Task: estimate the DFT-r2SCAN result for HgCd2MgSe4 in I-42m (under biaxial strain of +1.2% in the (001) plane).
Answer: volume 29 Å³/atom

Task: estimate the vdW-DF3-opt2 result for Rb2HgF5 in P4/mmm.
Answer: volume 21 Å³/atom

Q: What does MACE-MPA-0 (machine-learned potential) give for Pt2Nb5Ta3 in Amm2?
A: The volume is 18 Å³/atom.

Task: estimate the DFT-HSE06 result for Al3Ga2InSb6 in P3m1 (at 2 gigapascals).
Answer: volume 29 Å³/atom